Calculated properties

crystal	symmetry	case	method	result
GaAs doped with Ge to 1×10¹³ cm⁻³ at a strain of +0.6%	-	-	VASP (r2SCAN)	dopant ionisation energy 24.7 meV; root-mean-square radius 3.82 nm
SrAl2S4	P21/c	-	DFT (r2SCAN)	average volume per atom 25.6 Å³ per atom
NbP2	Cmc2_1	-	DFT (r2SCAN)	formation energy from the elements -0.71 eV/atom
Hf2Al	I4/mcm	(211) surface	DFT (r2SCAN)	work function Φ 4.18 eV